First-principles data

compound, system, method, remark, result
isolated neutral K–Os atom pair, "lowest-lying state found, central collision (b = 0), energy in the centre-of-mass frame", scalar-relativistic r2SCAN, "not checked against measurements; lacks spin-orbit coupling, which matters here", distance of closest approach (at 1 eV) 2.019 Å; distance of closest approach (at 3 eV) 1.822 Å; distance of closest approach (at 10 eV) 1.576 Å; distance of closest approach (at 30 eV) 1.345 Å; distance of closest approach (at 100 eV) 1.073 Å
isolated neutral Cr–Re atom pair, "lowest-lying state found, central collision (b = 0), energy in the centre-of-mass frame", scalar-relativistic LDA, not checked against measurements, distance of closest approach (at 300 eV) 0.837 Å; distance of closest approach (at 1000 eV) 0.632 Å; distance of closest approach (at 3000 eV) 0.456 Å
isolated neutral C–Sn atom pair, "lowest-lying state found, central collision (b = 0), energy in the centre-of-mass frame", scalar-relativistic PBE0, not checked against measurements, distance of closest approach (at 1 eV) 1.539 Å; distance of closest approach (at 3 eV) 1.464 Å; distance of closest approach (at 10 eV) 1.309 Å; distance of closest approach (at 30 eV) 1.104 Å; distance of closest approach (at 100 eV) 0.848 Å; distance of closest approach (at 300 eV) 0.634 Å
isolated neutral He–Cu atom pair, "lowest-lying state found, central collision (b = 0), energy in the centre-of-mass frame", scalar-relativistic Hartree-Fock, not checked against measurements, distance of closest approach (at 1 eV) 1.720 Å; distance of closest approach (at 3 eV) 1.283 Å; distance of closest approach (at 10 eV) 0.995 Å; distance of closest approach (at 30 eV) 0.769 Å; distance of closest approach (at 100 eV) 0.535 Å; distance of closest approach (at 300 eV) 0.3632 Å
isolated neutral K–Ba atom pair, "lowest-lying state found, central collision (b = 0), energy in the centre-of-mass frame", scalar-relativistic LDA, not checked against measurements, distance of closest approach (at 1 eV) 2.700 Å; distance of closest approach (at 3 eV) 2.280 Å; distance of closest approach (at 10 eV) 1.881 Å; distance of closest approach (at 30 eV) 1.530 Å; distance of closest approach (at 100 eV) 1.170 Å; distance of closest approach (at 300 eV) 0.872 Å
isolated neutral As–I atom pair, "lowest-lying state found, central collision (b = 0), energy in the centre-of-mass frame", scalar-relativistic ωB97M-V, not checked against measurements, distance of closest approach (at 1000 eV) 0.669 Å; distance of closest approach (at 3000 eV) 0.472 Å
isolated neutral Ne–Na atom pair, "lowest-lying state found, central collision (b = 0), energy in the centre-of-mass frame", scalar-relativistic r2SCAN, not checked against measurements, distance of closest approach (at 1 eV) 1.750 Å; distance of closest approach (at 3 eV) 1.508 Å; distance of closest approach (at 10 eV) 1.257 Å; distance of closest approach (at 30 eV) 1.032 Å; distance of closest approach (at 100 eV) 0.745 Å; distance of closest approach (at 300 eV) 0.4976 Å
isolated neutral Mg–Se atom pair, "lowest-lying state found, central collision (b = 0), energy in the centre-of-mass frame", scalar-relativistic LDA, not checked against measurements, distance of closest approach (at 1 eV) 1.713 Å; distance of closest approach (at 3 eV) 1.629 Å; distance of closest approach (at 10 eV) 1.446 Å; distance of closest approach (at 30 eV) 1.195 Å; distance of closest approach (at 100 eV) 0.905 Å; distance of closest approach (at 300 eV) 0.686 Å
isolated neutral Se–Os atom pair, "lowest-lying state found, central collision (b = 0), energy in the centre-of-mass frame", scalar-relativistic PBE0, "not checked against measurements; lacks spin-orbit coupling, which matters here", distance of closest approach (at 1 eV) 1.758 Å; distance of closest approach (at 3 eV) 1.698 Å; distance of closest approach (at 10 eV) 1.567 Å; distance of closest approach (at 30 eV) 1.387 Å; distance of closest approach (at 100 eV) 1.149 Å
isolated neutral Ga–Cd atom pair, "lowest-lying state found, central collision (b = 0), energy in the centre-of-mass frame", scalar-relativistic r2SCAN, not checked against measurements, distance of closest approach (at 1000 eV) 0.630 Å; distance of closest approach (at 3000 eV) 0.4551 Å
isolated neutral Hf–Au atom pair, "lowest-lying state found, central collision (b = 0), energy in the centre-of-mass frame", scalar-relativistic CCSD(T), not checked against measurements, distance of closest approach (at 300 eV) 0.998 Å
isolated neutral Ta–Re atom pair, "lowest-lying state found, central collision (b = 0), energy in the centre-of-mass frame", scalar-relativistic PBE0, not checked against measurements, distance of closest approach (at 300 eV) 0.975 Å; distance of closest approach (at 1000 eV) 0.755 Å; distance of closest approach (at 3000 eV) 0.576 Å
isolated neutral Co–Xe atom pair, "lowest-lying state found, central collision (b = 0), energy in the centre-of-mass frame", scalar-relativistic Hartree-Fock, not checked against measurements, distance of closest approach (at 3000 eV) 0.4515 Å
isolated neutral Zn–Pd atom pair, "lowest-lying state found, central collision (b = 0), energy in the centre-of-mass frame", scalar-relativistic ωB97M-V, not checked against measurements, distance of closest approach (at 1 eV) 1.886 Å; distance of closest approach (at 3 eV) 1.765 Å; distance of closest approach (at 10 eV) 1.568 Å; distance of closest approach (at 30 eV) 1.349 Å; distance of closest approach (at 100 eV) 1.087 Å; distance of closest approach (at 300 eV) 0.844 Å
isolated neutral La–Lu atom pair, "lowest-lying state found, central collision (b = 0), energy in the centre-of-mass frame", scalar-relativistic MP2, "not checked against measurements; far from CCSD(T), as second order isn't enough", distance of closest approach (at 3 eV) 1.982 Å; distance of closest approach (at 10 eV) 1.781 Å; distance of closest approach (at 30 eV) 1.531 Å
isolated neutral B–I atom pair, "lowest-lying state found, central collision (b = 0), energy in the centre-of-mass frame", scalar-relativistic r2SCAN, not checked against measurements, distance of closest approach (at 1 eV) 1.577 Å; distance of closest approach (at 3 eV) 1.511 Å; distance of closest approach (at 10 eV) 1.364 Å; distance of closest approach (at 30 eV) 1.159 Å; distance of closest approach (at 100 eV) 0.872 Å; distance of closest approach (at 300 eV) 0.630 Å
an isolated pair of neutral Na and Re atoms, "lowest electronic state found, head-on collision, by centre-of-mass energy", scalar-relativistic Hartree-Fock, "not checked against measurements; lacks spin-orbit coupling, which matters here", distance of closest approach (at 1 eV) 2.493 Å; distance of closest approach (at 3 eV) 2.105 Å; distance of closest approach (at 10 eV) 1.649 Å; distance of closest approach (at 30 eV) 1.316 Å; distance of closest approach (at 100 eV) 1.003 Å
isolated neutral Li–Tl atom pair, "lowest-lying state found, central collision (b = 0), energy in the centre-of-mass frame", scalar-relativistic PBE0, not checked against measurements, distance of closest approach (at 300 eV) 0.560 Å; distance of closest approach (at 1000 eV) 0.3641 Å; distance of closest approach (at 3000 eV) 0.2269 Å
isolated neutral Cs–Re atom pair, "lowest-lying state found, central collision (b = 0), energy in the centre-of-mass frame", scalar-relativistic CCSD(T), "not checked against measurements; lacks spin-orbit coupling, which matters here; less sure, as one determinant describes the pair poorly", distance of closest approach (at 3 eV) 2.179 Å; distance of closest approach (at 10 eV) 1.849 Å
isolated neutral Rb–Ta atom pair, "lowest-lying state found, central collision (b = 0), energy in the centre-of-mass frame", scalar-relativistic Hartree-Fock, "not checked against measurements; lacks spin-orbit coupling, which matters here", distance of closest approach (at 1 eV) 2.709 Å; distance of closest approach (at 3 eV) 2.236 Å; distance of closest approach (at 10 eV) 1.847 Å; distance of closest approach (at 30 eV) 1.529 Å; distance of closest approach (at 100 eV) 1.207 Å
isolated neutral O–P atom pair, "lowest-lying state found, central collision (b = 0), energy in the centre-of-mass frame", scalar-relativistic CCSD(T), not checked against measurements, distance of closest approach (at 1000 eV) 0.3244 Å; distance of closest approach (at 3000 eV) 0.194 Å
an isolated pair of neutral Sc and Re atoms, "lowest electronic state found, head-on collision, by centre-of-mass energy", scalar-relativistic PBE0, not checked against measurements, distance of closest approach (at 300 eV) 0.840 Å; distance of closest approach (at 1000 eV) 0.620 Å; distance of closest approach (at 3000 eV) 0.4424 Å
isolated neutral Ca–Y atom pair, "lowest-lying state found, central collision (b = 0), energy in the centre-of-mass frame", scalar-relativistic PBE0, not checked against measurements, distance of closest approach (at 1000 eV) 0.560 Å; distance of closest approach (at 3000 eV) 0.384 Å
isolated neutral S–Tc atom pair, "lowest-lying state found, central collision (b = 0), energy in the centre-of-mass frame", scalar-relativistic ωB97M-V, not checked against measurements, distance of closest approach (at 1 eV) 1.639 Å; distance of closest approach (at 3 eV) 1.577 Å; distance of closest approach (at 10 eV) 1.442 Å; distance of closest approach (at 30 eV) 1.256 Å; distance of closest approach (at 100 eV) 1.010 Å; distance of closest approach (at 300 eV) 0.784 Å
isolated neutral Ar–Te atom pair, "lowest-lying state found, central collision (b = 0), energy in the centre-of-mass frame", scalar-relativistic CCSD(T), not checked against measurements, distance of closest approach (at 1000 eV) 0.599 Å; distance of closest approach (at 3000 eV) 0.4034 Å
isolated neutral Fe–Ir atom pair, "lowest-lying state found, central collision (b = 0), energy in the centre-of-mass frame", scalar-relativistic Hartree-Fock, "not checked against measurements; lacks spin-orbit coupling, which matters here", distance of closest approach (at 3 eV) 1.912 Å; distance of closest approach (at 10 eV) 1.630 Å; distance of closest approach (at 30 eV) 1.348 Å; distance of closest approach (at 100 eV) 1.075 Å
isolated neutral S–Ca atom pair, "lowest-lying state found, central collision (b = 0), energy in the centre-of-mass frame", scalar-relativistic CCSD(T), not checked against measurements, distance of closest approach (at 3000 eV) 0.291 Å
isolated neutral V–Y atom pair, "lowest-lying state found, central collision (b = 0), energy in the centre-of-mass frame", scalar-relativistic Hartree-Fock, not checked against measurements, distance of closest approach (at 3000 eV) 0.3952 Å
isolated neutral Rb–La atom pair, "lowest-lying state found, central collision (b = 0), energy in the centre-of-mass frame", scalar-relativistic MP2, not checked against measurements, distance of closest approach (at 1000 eV) 0.701 Å; distance of closest approach (at 3000 eV) 0.4959 Å
an isolated pair of neutral H and Sc atoms, "lowest electronic state found, head-on collision, by centre-of-mass energy", scalar-relativistic MP2, not checked against measurements, distance of closest approach (at 1000 eV) 0.1379 Å; distance of closest approach (at 3000 eV) 0.0658 Å
an isolated pair of neutral Na and Pt atoms, "lowest electronic state found, head-on collision, by centre-of-mass energy", scalar-relativistic PBE0, "not checked against measurements; lacks spin-orbit coupling, which matters here", distance of closest approach (at 1 eV) 1.852 Å; distance of closest approach (at 3 eV) 1.718 Å; distance of closest approach (at 10 eV) 1.491 Å; distance of closest approach (at 30 eV) 1.260 Å; distance of closest approach (at 100 eV) 0.998 Å
isolated neutral B–Ag atom pair, "lowest-lying state found, central collision (b = 0), energy in the centre-of-mass frame", scalar-relativistic MP2, not checked against measurements, distance of closest approach (at 1000 eV) 0.3879 Å; distance of closest approach (at 3000 eV) 0.2471 Å